Crystal  Symmetry  Functional  Result
Na3PmTb2Te6 (sodium promethium terbium telluride)  #12  r2SCAN+rVV10  shortest Tb–Te bond length 3.09 Å; shortest Pm–Te bond length 3.14 Å; shortest Na–Te bond length 3.18 Å
Y-Pt-Al compound YPtAl3  #107  r²SCAN  shortest Pt–Al bond length 2.40 Å; shortest Y–Al bond length 3.13 Å
Ti3MgLa2Ba2O12  #147  r²SCAN  shortest Ti–O bond length 1.91 Å; shortest Mg–O bond length 2.06 Å; shortest La–O bond length 2.41 Å; shortest Ba–O bond length 2.72 Å
In-Ga compound InGa2  #74  r²SCAN  Ga–Ga nearest-neighbor distance 2.59 Å; shortest In–Ga bond length 3.09 Å
Ta10TeSe3  #99  r2SCAN+rVV10  shortest Ta–Se bond length 2.68 Å; Ta–Ta nearest-neighbor distance 2.84 Å; shortest Ta–Te bond length 2.85 Å
Al10Ge2O19  #36  r²SCAN  shortest Al–O bond length 1.69 Å; shortest Ge–O bond length 1.72 Å
Mg2ZnMnO4  I-42m  r2SCAN+U  shortest Mg–O bond length 1.97 Å; shortest Zn–O bond length 1.98 Å; shortest Mn–O bond length 2.06 Å
La2NiIr2  Immm  r²SCAN  shortest Ni–Ir bond length 2.54 Å; shortest La–Ir bond length 2.97 Å
C9H6N12S4Zn4  #160  r2SCAN+rVV10  shortest C–H bond length 1.08 Å; shortest C–N bond length 1.17 Å; shortest C–S bond length 1.62 Å; shortest Zn–N bond length 1.93 Å; shortest Zn–S bond length 2.29 Å
NiPtSb (nickel platinum antimonide)  #11  r²SCAN  shortest Ni–Sb bond length 2.51 Å; shortest Pt–Sb bond length 2.62 Å
KAg3VSe4 (potassium silver vanadium selenide)  #215  r2SCAN+rVV10  shortest V–Se bond length 2.38 Å; shortest Ag–Se bond length 2.64 Å; shortest K–Se bond length 3.10 Å
PuICl6  #12  r2SCAN+rVV10  shortest Pu–Cl bond length 2.45 Å; shortest I–Cl bond length 2.61 Å